| formula | space group | system | functional | remark | result |
|---|---|---|---|---|---|
| MgO | Fm-3m | Hg on Mg's site, charge +2, spin 1, about Oh symmetry, nucleus: O with 5 Mg at 2.13 to 2.16 Å and 1 Hg at 2.15 Å, 2.15 Å from the atom with the most spin, mean of 6 alike | r²SCAN on HSE06 geometries | - | quadrupole coupling eQVzz/h of ¹⁷O -6.78 MHz; net spin on the atom (in its Voronoi cell) 0.228 electrons |
| gallium on the hafnium site near the interface of a-HfO2 on a-InGaZn4O7 | - | 0.4 Å from interface 2 in a-HfO2, coordinated by 7 O | HSE06 | one site in one model; this method missed its lab check | isotropic O-17 hyperfine coupling of the atom with the most spin (charge state 0) -56.0 MHz |
| the reaction Pt(CH3)2(CO)2* → Pt(CH3)(CO)2* + CH3* on Si-terminated PtSi(011) (axes b < a < c) precovered with 17.7 Pt per nm² | - | 1.58 nm² cell | harmonic transition-state theory on optB88-vdW//rev-vdW-DF2 | the same calculation in rev-vdW-DF2 missed its lab check on clean surfaces' barriers; an adsorbed state may be short-lived; it may split as it lands; may be too fast, as any rise to the separated fragments isn't counted | log10 of the forward rate constant in s⁻¹ (200 °C) 8.1; log10 of the forward rate constant in s⁻¹ (300 °C) 8.9; log10 of the forward rate constant in s⁻¹ (400 °C) 9.5 |
| 6L WS2 (AbA/BcB/CaC/AbA/BcB/AbA) | - | stacking notation starts at the bottom, capitals mark anions | r²SCAN+rVV10 | not checked against measurements | share of the valence band maximum on layer 6 from the bottom 9 %; conduction band minimum relative to the vacuum above (at K) -4.154 eV; share of the conduction band minimum on layer 1 from the bottom 100 %; share of the conduction band minimum on layer 2 from the bottom 0.00 %; share of the conduction band minimum on layer 3 from the bottom 0.00 %; share of the conduction band minimum on layer 4 from the bottom 0.00 % |
| hexagonal La2O3 | P-3m1 | F on O's site next to N on O's site, charge -2, at a 6-fold site of O and a 4-fold site of O, C1 symmetry | RPBE at r²SCAN's lattice | - | mean distance from N to 2 La neighbours (for the defect's N, 70-site cell, one k-point) 2.288 Å; mean distance from F to 3 La neighbours (for the defect's F, 70-site cell, one k-point) 2.751 Å |
| Al(N(CH3)2)3 adsorbed on Al/Sc-terminated Al3Sc(111) precovered with 5.4 I per nm² | - | surface cell area 2.03 nm² | r²SCAN+rVV10//rev-vdW-DF2 | the same calculation in rev-vdW-DF2 missed its lab check on clean surfaces; the surface itself rearranges; it binds differently on the clean surface | change in adsorption energy from the clean surface (positive if weaker) 1.25 eV |
| GaSb (space group F-43m) doped with 5.5×10²⁰ cm⁻³ Si occupying 3.12% of the Ga sublattice | - | periodic dopant array, charge state q = 0, cell fixed to the undoped r2SCAN+rVV10 lattice, no SOC | LAK on r²SCAN geometries | not checked against measurements | band velocity relative to the undoped band's (corrected for the array's band folding, at the Fermi surface) 0.98; spectral weight kept by the unfolded band (at the Fermi surface) 83 %; share of the band on Si (at the Fermi surface) 5.4 %; share of the band on the replaced atom before doping (at the Fermi surface) 1.5 % |
| O dangling bond with two Hf back bonds close to the interface of amorphous HfO2 on monolayer WSe2 | - | 1.2 Å into the amorphous HfO2 from interface 2, total charge 0, reaction: O-H + H′2 → O-H′ + HH′ | RPBE + transition-state theory with a kT/h prefactor | one path at one site in one model; an end point may not be fully relaxed; more than one step, with one saddle converged; not checked against measurements | log10 of the zero-point-corrected forward rate per second (at 125 °C) 1.5; log10 of the zero-point-corrected forward rate per second (at 400 °C) 6.4; log10 of the zero-point-corrected reverse rate per second (at 125 °C) 1.5; log10 of the zero-point-corrected reverse rate per second (at 400 °C) 6.4 |